crystal & space group & method & remark & enthalpy of mixing ΔH$_{mix}$ from the R$\bar{3}$c end members ScBO$_3$ and ScBS$_3$ [meV per atom] \\
\hline
monoclinic ScBS$_2$O & Cc, No. 9 & DFT (PBE) & doubtful: the cell and its end members may not have kept one structure & 5.773 \\